First-principles data

Within LDA, a neutral silicon antisite on the vanadium site in orthorhombic VTi₃Si₄ (space group Pmmm) (simulation box of 32 atoms) is found to have a density of states within about 0.4 eV of the Fermi energy of 0.617 states/eV per atom.
La3Si3Sb (space group P-6m2) was studied in LDA, where its density of states within about 0.4 eV of the Fermi energy equals 0.524 states/eV per atom.
Within MACE-MPA-0 (machine-learned potential), trigonal MnCu₂(0001) (space group P3̄m1) (d_slab = 12.5 Å) is found to have a γ_surf of 1.35 J/m².
A substitutional iron impurity at the aluminum site in hexagonal Ta₃AlC₂ (space group P6₃/mmc) (doped with 25% iron) was studied in r²SCAN, where its density of states within about 0.4 eV of the Fermi energy equals 0.270 states/eV per atom, its spin polarization around the Fermi energy equals 7.55 %, its net spin magnetisation per cell equals 2.046 μ_B and its highest spin moment of any atom equals 2.300 μ_B.
A free-standing 2D crystal of rhombohedral chromium silicon telluride (CrSiTe₃) (space group R3̄) (1-layer slab) was studied in r²SCAN+rVV10, where its ΔHf equals -0.26 eV per atom.
Within MS2, the neutral aluminum vacancy (next to 3 N and 1 P) in trigonal Al₃NP₂ (space group P3m1) (24 atoms per supercell, pure elements as reference) (remark: doubtful: it includes the strain energy of another functional's geometry) is found to have an energy of formation of 4.60 eV.
Within GGA-PBE, orthorhombic ScNbSi₂(010) (space group Pmn2₁) (d_slab = 13.9 Å) is found to have an avg. NN distance rNN of 2.517 Å, a geometric slab thickness excluding atomic radii of 12.26 Å and a smallest interatomic separation of 2.398 Å.
Ga substituting for Sn (site 1 of 2) in MgZnSn4O10 (space group Amm2) (1 in 12) was studied in GGA-PBE, where its a-axis lattice constant equals 10.28 Å, its lattice parameter b equals 3.988 Å, its lattice parameter c equals 10.45 Å, its ⟨d⟩ from the doped site to its 6 NNs equals 2.061 Å and its change in cell volume per atom equals -1.217 %.
Within optB88-vdW, trigonal WTaS₄ (space group P3̄m1) is found to have a density of states within about 0.4 eV of the Fermi energy of 0.321 states/eV per atom.
Within LDA, a substitutional silver impurity at the zinc site in trigonal ordered Mg₀.₅Zn₀.₅O (space group P3m1) (+3% biaxial strain in the (0001) plane, 1/9 doping) (remark: doubtful: it includes the strain energy of another functional's geometry) is found to have a substitution energy of 3.83 eV.
A (010) slab of orthorhombic titanium monosilicide (TiSi) (space group Cmmm) (d_slab = 10.5 Å) was studied in PET-MAD-S 1.6 (machine-learned potential), where its γ_surf equals 1.29 J/m².
The (100) surface of Mg5S4Te (space group I-4m2) (8.3 Å film) was studied in HSE, where its calculated band gap equals 2.75 eV.
Within PET-MAD-S 1.6 (machine-learned potential), a free-standing 2D crystal of trigonal B₂CTe (space group P3m1) (1-layer slab) (remark: doubtful: it includes the strain energy of another functional's geometry) is found to have a ΔHf of 0.75 eV per atom.
hexagonal TaNbCP(112̄0) (space group P6̄m2) (d_slab = 8.1 Å) was studied in GGA-PBEsol (remark: doubtful: the cells may differ in a second way, such as a distortion that only some of them made, so their differences needn't come from the stated change), where its γ_surf equals 0.36 J/m².
tetragonal Cu₂As(100) (space group P4/nmm) (d_slab = 9.4 Å) was studied in r²SCAN, where its vacuum work function equals 4.90 eV.
Within EAM (force field), tetragonal Ti₂Ag(110) (space group I4/mmm) (d_slab = 10.4 Å) is found to have a γ_surf of 1.27 J/m².
Sr2TiSnO6 (space group I4/m) was studied in PBE+U, where its average volume per atom equals 13.2 A^3/atom.
Within PET-OMat-S+D3(BJ) (machine-learned potential), trigonal InGa₃TeSe₃ (space group P3m1) is found to have an isotropic shear modulus μ (Hill approximation) of 15.04 GPa, a polycrystalline Young's modulus (Hill) of 38.36 GPa, a C11 of 68.53 GPa, a C12 of 20.65 GPa, a C13 of 12.12 GPa and a C33 of 40.38 GPa.
The (100) surface of ZrTiO4 (space group Pmn21) (7.8 Å film) was studied in optB88-vdW, where its electron affinity equals 3.70 eV.
A free-standing 2D crystal of monoclinic W₃MoS₇Te (space group Cm) (2-layer stack) was studied in PBE+D3(BJ) (remark: doubtful), where its electron affinity equals 3.53 eV.
Within LDA, a free-standing 2D crystal of monoclinic ZrSnSe₄ (space group P2/m) (1-layer slab) is found to have a density of states within about 0.2 eV of the Fermi energy of 0.232 states/eV per atom.
Within SCAN, rhombohedral YIn₂AlO₆ (space group R3) (remark: doubtful: it includes the strain energy of another functional's geometry) is found to have a mixing enthalpy with respect to R3 Y₃AlO₆ and R3 In₃AlO₆ of 14.05 meV/atom.
Within BLYP, a neutral W-on-Mo antisite in a sheet of WMoS4 (36-atom cell, from the pure elements) (remark: doubtful: it includes the strain energy of another functional's geometry) is found to have an energy of formation of 0.19 eV.
hexagonal Hf₃AsPS₃ (space group P6̄) was studied in GGA-PBEsol, where its average volume per atom equals 19.2 A^3/atom.
Within PET-OMat-S (machine-learned potential), a neutral selenium antisite on the sulfur site (site 1 of 3) in trigonal ordered NbS₁.₅Se₀.₅ (space group P3m1) (24 atoms per supercell, pure elements as reference) (remark: doubtful: it includes the strain energy of another functional's geometry) is found to have an energy of formation of 0.37 eV.
Within LDA, cubic Li₄Zn₄AsP₃ (space group P4̄3m) is found to have a directionally averaged hole effective mass (harmonic mean) of 0.201 mₑ, an isotropic shear modulus μ (Hill approximation) of 54.56 GPa, a polycrystalline Young's modulus (Hill) of 132.2 GPa, a highest Gamma-point phonon wavenumber of the calculated cell of 417.3 cm-1, a mixing enthalpy with respect to F4̄3m LiZnAs and F4̄3m LiZnP of 3.189 meV/atom and a ν_VRH of 0.211.
A neutral Al vacancy in AlCu (space group P-6m2) (36-atom cell) was studied in GGA-PBE (remark: doubtful), where its density of states within about 0.4 eV of the Fermi energy equals 0.228 states/eV per atom.
Within HSE06@PBE, the neutral nitrogen vacancy in sinoite (disilicon dinitride oxide) (simulation box of 30 atoms) is found to have a calculated largest eigenvalue gap in the neighborhood of the Fermi level of 2.256 eV, a calculated gap between the highest occupied and lowest unoccupied levels of 1.709 eV, a net spin magnetisation per cell of 1 μ_B and a highest spin moment of any atom of 0.182 μ_B.
rhombohedral Ga₄P₂AsSb(112̄0) (space group R3m) (d_slab = 10.2 Å) was studied in r²SCAN, where its electron affinity equals 4.17 eV.
Within HSE06@PBE, a neutral Sn-on-Si antisite in Sn2SiGeC4 (space group P-4m2) (32-atom cell) is found to have a calculated largest eigenvalue gap in the neighborhood of the Fermi level of 2.089 eV and a calculated gap between the highest occupied and lowest unoccupied levels of 2.089 eV.
A neutral germanium antisite on the carbon site (site 3 of 4) in monoclinic ordered Si₂.₅Ge₀.₅C₂ (space group Cm) (30 atoms per supercell, pure elements as reference) was studied in PET-MAD-S 1.6 (machine-learned potential), where its energy of formation equals 3.44 eV.
Within GGA-PBEsol, hexagonal TiNbAlC (space group P6̄m2) is found to have a density of states within about 0.4 eV of the Fermi energy of 0.344 states/eV per atom.